Computed values

trigonal ordered W0.5Mo0.5C (P-3m1, No. 164), (10-10) face, 5.1 Å thick by DFT-PBE → density of states within about 0.2 eV of the Fermi energy 0.721 states/eV per atom
CuPt-ordered In0.5Ga0.5As (R3m, No. 160), (11-20) face, 8.4 Å thick by DFT-PBEsol → calculated band-gap energy 0.90 eV [measured: bulk In0.5Ga0.5As (alloy, F-43m): band gap 0.81 eV]
anhydrous sodium sulfate-V, substitutional F impurity at the O site, 1 out of 16 by PW91 → net magnetic moment of the simulation cell (spin only) 1 μ_B, maximum local spin moment 0.259 μ_B
Bi6TeS5Se3, 2D form by DFT-PBE → ionisation energy 5.99 eV
orthorhombic TaW (Cmmm, No. 65), (010) face, 13.9 Å thick by DFT-PBE → density of states within about 0.2 eV of the Fermi energy 0.862 states/eV per atom
monoclinic Cs3LaLu2S6 (C2/m, No. 12) by PBE+D3(BJ) → hole effective mass (harmonic mean over directions) 0.560 m₀
trigonal ordered ZnS0.5Se0.5 (P3m1, No. 156), neutral antisite Se on the S sublattice (site 2 of 3), 48-atom supercell, referenced to the pure elements by DFT-PBEsol → energy of formation 0.31 eV
V5B2Si T2 phase, substitutional C impurity at the B site, with 25% carbon by rSCAN → density of states within about 0.4 eV of the Fermi energy 0.341 states/eV per atom
CoTi (Pm-3m), (110) surface, 8.3 Å film by DFT-r2SCAN (remark: doubtful: it includes the strain energy of another functional's geometry) → E_surf 1.79 J/m²
CuAl (P4/mmm), (110) surface, 6.2 Å film by DFT-PBE → work function Φ 4.42 eV
trigonal NbMoSe4 (P-3m1, No. 164), neutral missing Se atom (site 1 of 4), calculated in a cell of 36 atoms by PBE+D3(BJ) (remark: doubtful) → density of states within about 0.4 eV of the Fermi energy 0.379 states/eV per atom
lead chlorobromide (PbBrCl), 2D form by DFT-r2SCAN → electron affinity χ 4.17 eV
GeSi2O6 (C2), neutral O vacancy (site 2 of 3), 36-atom cell by HSE06@PBE → calculated max. energy gap near E_F 5.578 eV, calculated HOMO-LUMO energy gap ΔE_HL 5.578 eV
GeSiN2O (Cm), (010) surface, 4.5 Å film by DFT-HSE06 → electron affinity χ 5.24 eV
tetragonal Ni6TlAlN2 (P4/mmm, No. 123) by PET-OMat-S (machine-learned potential) → second-order elastic constant C44 32.59 GPa
orthorhombic Y2InN3 (Immm, No. 71) by DFT-PBE → unit-cell edge length a 3.441 Å, cell length b 4.882 Å, c 10.16 Å